Simulation summary

reaction Ti(CH3)Cl3(g) + 2 [AlI3]2(g) + 13/2 H2(g) → TiAl(s) + 3 AlCl(g) + CH4(g) + 12 HI(g) / CCSD(T) with measured sublimation enthalpies and rev-vdW-DF2's formation energy of the solid / reaction enthalpy at 298 K 16.56 eV
conversion of one MoCl4(g) with 2 HCOOH(g) to Mo(s), releasing 2 CO2(g) and 4 HCl(g) / CCSD(T) with measured sublimation enthalpies / reaction enthalpy at 298 K -0.90 eV
the reaction Mo(N(CH3)2)4(g) + 2 SiH3N(CH3)2(g) → MoSi2(s) + 6 CH3NCH2(g) + 6 H2(g) / CCSD(T) with measured sublimation enthalpies and rev-vdW-DF2's formation energy of the solid / reaction enthalpy at 298 K 2.71 eV
net deposition reaction W(C6H6)2 (g) + 2⁄3 Si3H8 (g) -> WSi2 (s) + 2 C6H6 (g) + 8⁄3 H2 (g) / ωB97M-V with measured sublimation enthalpies and rev-vdW-DF2's formation energy of the solid (remark: this method missed its lab check) / reaction enthalpy at 298 K -4.35 eV
reaction Ni(dmap)2(g) + 2 SiH4(g) → NiSi2(s) + 2 CH3N(CH3)CH2C(CH3)O(g) + 5 H2(g), dmap: 1-dimethylamino-2-propoxide / ωB97M-V with measured sublimation enthalpies and rev-vdW-DF2's formation energy of the solid (remark: this method missed its lab check) / reaction enthalpy at 298 K -0.69 eV
reaction RuF5(g) + 5/2 H2O(g) → Ru(s) + 5/4 O2(g) + 5 HF(g), per Ru atom deposited / ωB97M-V with measured sublimation enthalpies (remark: this method missed its lab check) / reaction enthalpy at 298 K 0.36 eV
reaction Ir(acac)(CO)2(g) + 9/2 CH3OH(g) → Ir(s) + 4 CH3CHO(g) + 7/2 HCHO(g) + H2O(g), acac: acetylacetonate / CCSD(T) with measured sublimation enthalpies / reaction enthalpy at 298 K 3.11 eV
net reaction Ti(CH3)Cl3(g) + 6SiHCl3(g) = TiSi2(s) + SiCl3CH3(g) + 3SiCl4(g) + 6HCl(g) / ωB97M-V with measured sublimation enthalpies and rev-vdW-DF2's formation energy of the solid (remark: this method missed its lab check) / reaction enthalpy at 298 K 2.64 eV